First-principles data

## zinc-blende GaP [F4̄3m, #216], point defect Taᵢ
DD-RSH-CAM results
d_min(Ta–Ga), q = +2: 2.61 angstrom
d_min(Ta–Ga), q = +1: 2.51 angstrom
d_min(Ta–Ga), q = 0: 2.51 angstrom
d_min(Ta–Ga), q = -1: 2.51 angstrom